Computed values

crystal & space group & case & functional & D(E) averaged from about 0.4 eV below to about 0.4 eV above E$_{F}$ [states/eV per atom] \\
\hline
Cu$_{2}$GeSe$_{3}$ & P31m, No. 157 & $\mathrm{Al_{Ge}}$, site fraction 1/6 & PBEsol & 0.399 \\
TiTaW2 & F-43m & neutral O interstitial, 32-atom cell & PBEsol & 0.939 \\
CuTaZn$_{2}$ & P4mm, No. 99 & $\mathrm{Li_{Zn}}$ (next to 4 Ta and 8 Zn), site fraction 1/16 & r2SCAN & 0.412 \\
MoS$_{2}$Te$_{2}$Zr & Cm, No. 8 & $\mathrm{Ta_{Zr}}$, 16.7% Ta-doped & HSE06+D3(BJ) & 0.389 \\